Calculations on tetragonal MgCdCs2I2Br4 (space group I4/mmm) with DD-r2SCANH yield a calculated direct band gap of 3.436 eV.
With WC, we obtain for tetragonal NiCu2Mo (space group P4/mmm) (fixed MoRu2Ni cell) a total magnetic moment per atom of 0.7 μB/atom.
With DFT-r2SCAN, we obtain for monoclinic Sn3TiSe8 (space group P2/m) (uniaxial strain ∥ [100]: +3.6%, transverse dimensions constant) a calculated band-gap energy of 0.0 eV.
With DFT-r2SCAN, we obtain for HgPb2I3Cl (space group Cm) a reciprocal of the direction-averaged inverse hole effective mass of 1.207 m_e and a maximum zone-centre vibrational frequency of the computational cell of 147.2 cm^-1.